{"compound": "rutile germania", "system": "Au at the Ge position (AuGe), charge 0, spin 1/2, about C2h symmetry, nucleus: Au with 6 O at 1.96 to 2.10 Å, part of the defect and with the most spin", "method": "HSE06", "remark": "transition-metal guests' couplings missed their lab check; the orbital term is left out, and may be large", "principal component of the ¹⁹⁷Au HFC tensor with the smallest absolute value [MHz]": -80.0, "¹⁹⁷Au principal hyperfine coupling constant of intermediate magnitude [MHz]": -128, "largest-magnitude principal value of the ¹⁹⁷Au hyperfine tensor [MHz]": -152, "core-polarization contribution to the isotropic ¹⁹⁷Au hyperfine coupling [MHz]": -83.0}